With r²SCAN+U, we obtain for a disordered solid solution of LaV0.5Co0.5O3 (space group Pnma, #62) a mean nearest-neighbor V–O bond distance of 1.95 angstrom and a mean nearest-neighbor Co–O bond distance of 2.08 angstrom. With DFT-r2SCAN, we obtain for a disordered solid solution of Y0.75La2.25Ru (space group Pnma, #62) a mean nearest-neighbor Y–Ru bond distance of 2.94 angstrom and a mean nearest-neighbor La–Ru bond distance of 2.92 angstrom. Calculations on a random alloy of Zn2MoO4(Se0.5Te0.5O3) (space group P21) with DFT-r2SCAN yield a mean nearest-neighbor Se–O bond distance of 1.72 angstrom and a mean nearest-neighbor Te–O bond distance of 1.89 angstrom. With DFT-r2SCAN, we obtain for a disordered solid solution of ZnSn0.375Si0.625P2 (space group I-42d, #122) a mean nearest-neighbor Sn–P bond distance of 2.49 angstrom and a mean nearest-neighbor Si–P bond distance of 2.27 angstrom. With DFT-r2SCAN, we obtain for a random alloy of W0.75Nb0.25 (space group Im-3m) a mean nearest-neighbour W–W distance of 2.76 angstrom, a mean nearest-neighbor W–Nb bond distance of 2.78 angstrom and a mean nearest-neighbour Nb–Nb distance of 2.79 angstrom. Calculations on a disordered solid solution of Cr0.75Zr0.25B2 (space group P6/mmm, #191) with DFT-r2SCAN yield a mean nearest-neighbor Cr–B bond distance of 2.37 angstrom and a mean nearest-neighbor Zr–B bond distance of 2.43 angstrom. With r²SCAN+rVV10, we obtain for a disordered solid solution of GeS0.25Se0.75 (space group Pnma, #62) a mean nearest-neighbor Ge–S bond distance of 2.44 angstrom and a mean nearest-neighbor Ge–Se bond distance of 2.56 angstrom. With r²SCAN+U, we obtain for a disordered solid solution of MgV0.5Cr1.5O4 (space group Fd-3m, #227) a mean nearest-neighbor V–O bond distance of 2.03 angstrom and a mean nearest-neighbor Cr–O bond distance of 2.00 angstrom.